First-principles data

According to r2SCAN+rVV10, BaGa2Se4 in Cccm has an effective mass of electrons of 0.38 m_0.